baddeleyite-type hafnium oxide, Sn_{Hf}-Al_{Hf}, 0 charge state, S = 1/2, symmetry close to C1
functional: PBEsol on HSE06 geometries
remark: a lower, rearranged state exists
N↑ − N↓ summed over all Al atoms: -0.01 electrons
N↑ − N↓ summed over all Hf atoms: -0.02 electrons
N↑ − N↓ summed over all O atoms: 1.04 electrons
N↑ − N↓ summed over all Sn atoms: -0.01 electrons

gaseous InCl2(OCH2CF3), name: dichloro(2,2,2-trifluoroethoxo)indium
functional: G0W0@ωB97X-D3(BJ)//ωB97X-D3(BJ)
IE of occupied level 1, numbered from the top with degenerate levels merged: 11.2 eV

Cu in Fm-3m, cleavage through a sheet of Mo on Cu sites in the (100) plane, 3.92 Mo per nm² or 1 per 4 primitive cells of the plane, neutral cell, cut between atomic planes 1.79 Å apart
functional: r²SCAN
remark: this method missed its lab check
E_seg per Mo atom (bulk → relaxed cleavage surface, negative values weaken cohesion): 0.31 eV
relative shift of the relaxed separation work from the pure-crystal value: 5.6 %

CoSi (cobalt monosilicide) in P2₁3, No. 198, freestanding (110) thin film (t = 0.62 nm), 12 layers, Si on both surfaces, cut plane 0.58 Å above the next Co/Si layer, 3.7 N per nm² as an ordered adlayer on the top surface, 300 K, current in the [11̄0] direction
functional: PBEsol on rescaled r2SCAN geometries
remark: not checked against measurements; functionals differ widely on its moments
ballistic conductance normalised to width: 3.08 G₀/nm
conductance per unit cross-section in the ballistic limit: 0.385 ×10¹⁵ S/m²
(G_bal/A)/(G_bal/A)_bulk: 5.06
fraction of bulk conductivity at the same constant scattering time: 4.65
majority-spin fraction of the ballistic conductance: 58 %
G_bal/G_bal,clean along the same crystal direction: 0.978

amorphous InGaZnO_x (In/Ga/Zn molar ratio 2/1/2), Zn atom (bonded to 4 O; 3.69 Å from the defect) (the higher in coupling of 2 such) at an O vacancy (charge 0; the missing O was bonded to 1 In and 3 Zn; nearest metals Zn at 1.5 Å, In at 1.9 Å, Zn at 2.3 Å, Zn at 2.5 Å and Zn at 3.7 Å)
functional: HSE06 on r2SCAN geometries
remark: such values missed their lab check; a learned potential made the glass
⁶⁷Zn quadrupole coupling constant (C_Q): 12.2 MHz

a parallel bilayer of CdI2-type ZnCl2 in AbC BcA stacking, sites lettered from the bottom, anions in capitals
functional: rev-vdW-DF2 with spin-orbit coupling
remark: not checked against measurements
VBM at Γ relative to the vacuum level above: -7.919 eV
projected weight of the highest-energy valence band state on layer 1 from the bottom: 50 %
projected weight of the highest-energy valence band state on layer 2 from the bottom: 50 %
CBM energy at the Γ point referenced to the top-surface vacuum level: -3.680 eV
CBM weight on layer 1 from the bottom: 50 %
CBM weight on layer 2 from the bottom: 50 %

amorphous Ga-Zn-O with Ga:Zn = 1:5, O atom (bonded to 1 Ga and 3 Zn at 1.82 to 2.12 Å), undefected host, quenched structure no. 5
functional: HSE06 on r2SCAN geometries
remark: such values missed their lab check; a learned potential made the glass
C_Q (e²qQ/h) of ¹⁷O: -3.83 MHz

Ti₂N (dititanium nitride) in P4₂/mnm, No. 136, migration of the Cl interstitial, equilibrium configuration Cl replacing N (host N ejected), highest transition state on the [001] path, Cl with 8 Ti and 4 N nearest neighbours
functional: r²SCAN
lower vibrational energy ħω of Cl perpendicular to the migration path (host atoms fixed): 52 meV
upper local-mode energy ħω_⊥ of chlorine transverse to the path (frozen host): 52 meV

MgZnO₂ in space group Pmc2₁ doped to 2.6×10²¹ cm⁻³ with Ga on the Mg sublattice (12.5% of sites), neutral dopants arranged periodically in an ordered alloy, fixed undoped r2SCAN cell, without spin-orbit interaction
functional: TASK on r2SCAN geometries
remark: the same calculation in HSE06 missed its lab check
optical mass for E ∥ a in the rigid-band model of the undoped crystal at matched electron density: 0.585 mₑ
optical (conductivity) effective mass of electrons in the b direction (undoped host, RBA, same carrier density): 0.621 mₑ
m_opt,∥c (undoped host, RBA, matched electron concentration): 0.593 mₑ

MgO (magnesium oxide), V_{Mg}-Sc_{Mg}, charge +1, spin 1, about C2v symmetry, nucleus: O with 5 Mg at 2.04 to 2.08 Å, 3.04 Å from the atom with the most spin, mean of 2 alike
functional: r2SCAN on HSE06 geometries
remark: HSE06, which gave the structure, may spread the hole too far; in a test radical the isotropic part was over 25% off the all-electron value
isotropic part of the ¹⁷O hyperfine tensor: -10.3 MHz
anisotropic ¹⁷O hyperfine coupling constant b (A∥ = a + 2b): -11.4 MHz

InGaZnO₄ (IGZO) in P2/m, No. 10, V_{Ga}-Si_{Ga}, cation-ordered structure, total magnetic moment 1 μB for q = -1 and 0 μB for q = -2, metastable configuration at q = -1
functional: HISS
remark: one charge is never the lowest (negative U); such values missed their lab check
E_rel (q = -1, from the q = -2 geometry): 1.16 eV
S (q = -1, from the q = -2 geometry): 42
accepting-mode phonon energy ħΩ for charge state -1, along the -1/-2 configuration coordinate: 23 meV
E_rel (q = -2, from the q = -1 geometry): 1.42 eV
S (q = -2, from the q = -1 geometry): 45
accepting-mode phonon energy ħΩ for charge state -2, along the -1/-2 configuration coordinate: 28 meV

Ge atom occupying an Ta site in amorphous Cu₅₀Ta₅₀, site average
functional: RPBE on r2SCAN geometries
remark: not checked against measurements; a learned potential made the glass; only 1 site gave a value; sites were chosen for an easy hop of the host's atom
binding energy of the solute–V_Ta pair at neighbouring sites (positive = bound): -0.15 eV
migration energy for exchange with a neighbouring Ta vacancy: 0.27 eV

transfer of the cyclo-C(CHCH₃)CHCHCHCH ligand from the Mo adatom of Mo(cyclo-C(CHCH₃)CHCHCHCH)* to the Mo(110) surface
functional: optB88-vdW//rev-vdW-DF2
remark: the same calculation in rev-vdW-DF2 missed its lab check; an adsorbate's ring lies on the surface, and has nearly left its metal
energy barrier for the surface reaction from the adsorbed initial state: 0.12 eV

N dangling bond (backed by two Si) with added H near the interface of SiO2 on Si3N4 (model 2), 1.6 Å deep in a-Si₃N₄, measured from interface 2
functional: HISS
remark: one site in one model; a lower structure may be missing; not checked against measurements
passivation energy with respect to molecular H₂ for EF at midgap of amorphous Si₃N₄ (exothermic < 0): -1.73 eV

clean AlN(101̄0), ordered monolayer of the amine C18H39N (R-NH2 → RNH2*, R = octadecyl), 2-molecule cell, 2.59 molecules/nm²
functional: rev-vdW-DF2
remark: this kind of calculation missed its lab check; such changes were mostly too negative; protons moved, so the layer isn't quite the equation's product
Φ_coated − Φ_uncoated (step in E_vac at zero band bending): -0.92 eV

RuTi in Pm3̄m, No. 221, vacancy-mediated migration of Fe, occupying the Ru lattice site, associated with a missing Ru atom
functional: PBEsol on r2SCAN geometries
remark: not checked against measurements
impurity–vacancy binding energy (positive if attractive): 0.07 eV

otherwise clean Si(001)-2×1 with a top layer of Ge, reaction AsH* → As* + H* (decomposition of an adsorbed fragment; the group's H moves to a surface Ge atom that is bonded to its site) bridging neighbouring atoms of two dimers in one row (Ge and Ge), simulation cell of area 2.36 nm²
functional: r2SCAN+rVV10
remark: its k-points omit Γ, so the gap may be too wide
highest occupied orbital energy E_HOMO of the unreacted slab (vacuum level at zero): -5.22 eV
E_LUMO of the slab vs. vacuum (before the step): -4.49 eV

reaction Ni(CH2CHCH2)(Cp)* → Ni(Cp)* + CH2CHCH2* on Ni-terminated δ-Ni2Si(100) (axes b < a < c) precovered with 5.7 CH3 per nm², A = 1.05 nm²
functional: optB88-vdW//rev-vdW-DF2
remark: the same calculation in rev-vdW-DF2 missed its lab check on clean surfaces' barriers; the layer rearranges into a higher form than its reference, and a lower one may exist
energy barrier for the surface reaction from the adsorbed initial state: 1.19 eV
transition-state energy relative to the gas-phase reactant: 0.32 eV

transition state in the aqueous cleavage of the Si-O bond of SiH(CH3)2-OSiH3 (a cluster model of a silylated oxide or low-k film) by water, 3 further explicit waters, in pure water, direct path with no adduct; at this point: Si-O forms, Si-O breaks and 4 H transfers
functional: ωB97M-V/SMD//B3LYP-D4
WBI(Si–O_leaving): 0.37
intrinsic atomic orbital partial charge on the central silicon atom: 1.35 e
leaving O atom charge (IAO): -1.01 e
WBI of the forming Si–O bond: 0.50

the reaction Al(N(CH3)2)3* → Al(N(CH3)2)2* + N(CH3)2* on Al-terminated θ-CuAl2(001) precovered with 6.6 I per nm², 1.83 nm² cell
functional: optB88-vdW//rev-vdW-DF2
remark: the same calculation in rev-vdW-DF2 missed its lab check on clean surfaces' barriers; the surface itself rearranges; only an estimate, as no saddle converged; further bonds break past the saddle
energy barrier for the surface reaction from the adsorbed initial state: 4.04 eV
transition-state energy relative to the gas-phase reactant: 3.06 eV

inward diffusion of N at the Al/Ir-terminated IrAl(110) surface, the most weakly bound atom of an adsorbed layer of 5.9 N atoms/nm² (3 per cell), with the others left on the surface, from its most stable site on the surface to that up to 2.15 Å deep
functional: BEEF-vdW + harmonic transition-state theory on rescaled rev-vdW-DF2 geometries and vibrations
remark: not checked against measurements; the layer reconstructs the surface, and other reconstructions may be lower; metastable, as a structure with two adatoms bonded lies lower; a lower route may have been missed; the saddle leads to a state with another adatom moved
log₁₀(k/s⁻¹) at 200 °C: -6.6
log₁₀(k/s⁻¹) at 300 °C: -3.2
log₁₀(k/s⁻¹) at 400 °C: -0.8

α-cristobalite SiO₂(101) slab bearing 4.9 single silanols (≡Si-OH) per square nanometer of surface, band of the antisymmetric C-H stretch of CH3 bonded to N (the higher in wavenumber of 2 such; 4 modes per cell) at the reacting site after the step O-SiMe3* + SiH(NMe2)3 → O-SiH(NMe2)2* + SiMe3(NMe2) (earlier: SiMe3(NMe2) binds at O-H and loses NMe2 as HNMe2), simulation cell of 1.6 nm²
functional: r2SCAN+rVV10
remark: such values missed their lab check in r2SCAN+rVV10; the product may have lower forms
lowest harmonic frequency in the band: 3087 cm⁻¹
ω_harm (highest mode of the band): 3125 cm⁻¹
harmonic vibrational frequency for an electric field normal to the surface: 3094 cm⁻¹
harmonic frequency ω as probed by a surface-parallel IR field: 3104 cm⁻¹

Ru (ruthenium) in P6₃/mmc, No. 194, Mn impurity on the (0001) surface, Mn terrace adatom in the fcc position, close-packed type A step with a fourfold microfacet, unreconstructed (011̄9) vicinal slab, step types alternating between A and B, terraces of mean width 10.5 Å, 8.1 Å of step length per Mn atom
functional: PBEsol
remark: not checked against measurements; on a coarse k-mesh
relative energy (lowest-energy terrace adatom site set to zero): 0.16 eV

hydrogen interstitial defect in a-In-Zn-O, In/Zn = 1/2, realization no. 6 of the 156-atom cell
functional: r2SCAN + transition-state theory
remark: a learned potential made the glass; not checked against measurements
proton/deuteron diffusivity ratio (100 °C): 1.5
proton/deuteron diffusivity ratio (200 °C): 1.3
proton/deuteron diffusivity ratio (300 °C): 1.3
proton/deuteron diffusivity ratio (400 °C): 1.2